Formula	Symmetry	System	Theory	Remark	Result
HfTe	P4/nmm	under biaxial strain of +3.6% in the (001) plane, other dimensions fixed	rSCAN	-	calculated band gap E<sub>g</sub> 0.00 eV
TaCr2	Fd-3m	-	GGA-PBEsol	-	compression modulus 262 GPa
SrHfPb2O6	F-43m	-	HSE06+BSE	-	optical reflectance for 589 nm light 16.81 %; refractive index at a wavelength of 589 nm 2.389
CoNi<sub>3</sub>Ge<sub>2</sub>	P4mm	under biaxial strain of +2.4% in the (001) plane, other dimensions fixed	LAK	-	electronic density of states near the Fermi level (within about 0.2 eV) 0.742 states/eV per atom; E<sub>strained</sub> − E<sub>unstrained</sub> 15.72 meV per atom; ⟨σ<sub>∥</sub>⟩ (tension positive) 7.681 GPa
V<sub>4</sub>Al	Fmmm	-	PET-OMat-S (machine-learned potential)	-	compression modulus 155 GPa
CuIn2Bi	R3m	at 3 GPa	WC	-	electronic density of states near the Fermi level (within about 0.2 eV) 0.421 states/eV per atom; avg. Fermi velocity v<sub>F</sub> 9.441 10⁵ m/s
ordered Hf<sub>0.5</sub>Zr<sub>0.5</sub>Rh<sub>2</sub>	F-43m	-	PBEsol+DMFT	-	calculated band gap E<sub>g</sub> 0.00 eV
cubic perovskite AgTaO<sub>3</sub>	-	-	HSE	doubtful	electron band mass 0.37 m_0